According to DFT (r2SCAN), HfN₂Zn in I4̄2d (+0.8% biaxial strain parallel to (001)) has a calculated minimum direct band gap of 3.139 eV.

At the evGW0@r2SCAN level, ordered Ga₀.₅Al₀.₂₅In₀.₂₅As₀.₇₅Sb₀.₂₅ in Cm ((100)-plane biaxial strain: +2%, cell clamped out of plane) shows a calculated minimum direct band gap of 0.746 eV.

According to hybrid DFT (HSE06), Ca3SbBr3 in Pm-3m has a calculated minimum direct band gap of 2.497 eV.

According to DD-r2SCANH, Mg2SnO4 in Pbam has a calculated minimum direct band gap of 6.383 eV.